Simulation summary

PBEsol on rescaled r²SCAN geometries gives a free-standing 1.16 nm diameter [110] nanowire of AuAl2 (space group Fm-3m) (25 atoms per repeat, as Al16Au9, 300 K, current along the wire) (remark: not checked against measurements) a ballistic conductance of 8.93 G₀, a specific ballistic conductance G$_{b}$/A of 0.653 ×10¹⁵ S/m², a ballistic G/A as a fraction of the bulk value of 0.910 and a σ/σ$_{bulk}$ (same constant τ) of 0.599.
PBEsol + non-self-consistent spin-orbit coupling on rescaled r²SCAN geometries gives a freestanding nanowire (growth direction [2$\bar{1}$$\bar{1}$0], diameter 1.6 nm) of Al$_{3}$Ir (space group P6$_{3}$/mmc, #194) (wire stoichiometry Al$_{42}$Ir$_{14}$, 56 atoms in the 1D unit cell, temperature 300 K, axial current flow) (remark: not checked against measurements; partly reconstructed from the ideal cut; a slightly lower magnetic state may exist) a ballistic conductance of 7.75 G₀, a specific ballistic conductance G$_{b}$/A of 0.300 ×10¹⁵ S/m², a ballistic G/A as a fraction of the bulk value of 1.12 and a σ/σ$_{bulk}$ (same constant τ) of 0.746.
DFT (r2SCAN) predicts that a freestanding nanowire (growth direction [001], diameter 0.63 nm) of Pt$_{2}$Si (space group I4/mmm, #139) (wire stoichiometry Pt$_{8}$Si$_{4}$, 12 atoms in the 1D unit cell, temperature 300 K, axial current flow) (remark: not checked against measurements) has a ballistic electrical conductance for a chemical potential shift of -0.2 eV of 1.97 G₀, a ballistic electrical conductance for a chemical potential shift of -0.1 eV of 1.89 G₀, a ballistic electrical conductance for a chemical potential shift of +0.1 eV of 2.90 G₀ and a ballistic electrical conductance for a chemical potential shift of +0.2 eV of 2.30 G₀.
PBEsol + non-self-consistent spin-orbit coupling on rescaled r²SCAN geometries gives a freestanding nanowire (growth direction [010], diameter 0.57 nm) of PdSi (space group Pnma, #62) (wire stoichiometry Pd$_{3}$Si$_{3}$, 6 atoms in the 1D unit cell, temperature 300 K, axial current flow) (remark: not checked against measurements; very sensitive to the Fermi level) a ballistic electrical conductance for a chemical potential shift of -0.2 eV of 2.64 G₀, a ballistic electrical conductance for a chemical potential shift of -0.1 eV of 1.97 G₀, a ballistic electrical conductance for a chemical potential shift of +0.1 eV of 2.74 G₀ and a ballistic electrical conductance for a chemical potential shift of +0.2 eV of 2.99 G₀.
DFT (r2SCAN) predicts that a free-standing 0.43 nm diameter [110] nanowire of Mo3Si (space group Pm-3n) (7 atoms per repeat, as Mo5Si2, 300 K, current along the wire) (remark: not checked against measurements; magnetic here, unlike the bulk, perhaps spuriously; functionals differ widely on its moments; gapped, so only thermal carriers conduct and the value is very unsure; a lower magnetic state may have been missed) has a ballistic conductance of 0.000 G₀, a specific ballistic conductance G$_{b}$/A of 0.000 ×10¹⁵ S/m², a ballistic G/A as a fraction of the bulk value of 0.000 and a σ/σ$_{bulk}$ (same constant τ) of 0.000.
DFT (r2SCAN) gives a freestanding nanowire (growth direction [110], diameter 0.58 nm) of Nb$_{3}$Al (space group Pm$\bar{3}$n, #223) (wire stoichiometry Al$_{3}$Nb$_{8}$, 11 atoms in the 1D unit cell, temperature 300 K, axial current flow) (remark: not checked against measurements; partly reconstructed from the ideal cut; magnetic here, unlike the bulk, perhaps spuriously; functionals differ widely on its moments) a ballistic electrical conductance for a chemical potential shift of -0.2 eV of 0.693 G₀, a ballistic electrical conductance for a chemical potential shift of -0.1 eV of 0.739 G₀, a ballistic electrical conductance for a chemical potential shift of +0.1 eV of 0.681 G₀ and a ballistic electrical conductance for a chemical potential shift of +0.2 eV of 1.49 G₀.